Calculated properties

Q: What does DFT-r2SCAN give for a Co-for-Rh substitution (Co_Rh) in RhNaSe2 (space group R-3m) (1/7 substitution)?
A: The energy of substitution is 0.56 eV.

Q: What does BEEF-vdW give for W substituting for In in PdIn (space group Pm-3m) (1 in 16) (remark: doubtful: it includes the strain energy of another functional's geometry)?
A: The energy of substitution is 3.03 eV.

Q: What does DFT (LDA) give for Pd substituting for Be in orthorhombic BeSiN2 (space group Pna21) (1 in 8) (remark: doubtful: it includes the strain energy of another functional's geometry)?
A: The energy of substitution is 6.92 eV.

Task: estimate the DFT-r2SCAN result for a Sb-for-Pt substitution (Sb_Pt) in PtTeCl2 (space group P21/m) (1/8 substitution) (remark: doubtful: it includes the strain energy of another functional's geometry).
Answer: energy of substitution 1.05 eV

Task: estimate the DFT (LDA) result for a Si-for-Sb substitution (Si_Sb) in V6GeSb (space group Pm-3) (1/4 substitution) (remark: doubtful: it includes the strain energy of another functional's geometry).
Answer: energy of substitution -1.10 eV

Task: estimate the DFT-HSE06 result for a F-for-O substitution (F_O) (next to 2 Ti) in Ti2ScSr3O9 (space group P-3m1) (1/18 substitution).
Answer: energy of substitution -4.17 eV

Task: estimate the DFT-r2SCAN result for a Cd-for-Ag substitution (Cd_Ag) (5-fold site) in SnAg3Ba (space group I4mm) (1/15 substitution).
Answer: energy of substitution -0.32 eV

Task: estimate the DFT-r2SCAN result for a Zn-for-Ag substitution (Zn_Ag) (3-fold site) in Ag4TeO4S (space group P213) (1/16 substitution).
Answer: energy of substitution -0.35 eV

Task: estimate the DFT-r2SCAN result for Al substituting for Ga in V4NiGaC2 (space group P-6m2) (1 in 4).
Answer: energy of substitution -0.01 eV

Q: What does SevenNet-l3i5+D3(BJ) (machine-learned potential) give for a Pb-for-Sn substitution (Pb_Sn) in BiSnRb (space group P63mc) (1/8 substitution)?
A: The energy of substitution is 0.11 eV.

Task: estimate the MACE-MPA-0 (machine-learned potential) result for a Mn-for-Ti substitution (Mn_Ti) in titanium monosulfide (space group P-6m2) (1/18 substitution).
Answer: energy of substitution 2.04 eV

Q: What does DFT-PBEsol give for Pb substituting for Ag in AgAlO2 (space group Pna21) (1 in 8)?
A: The energy of substitution is -0.61 eV.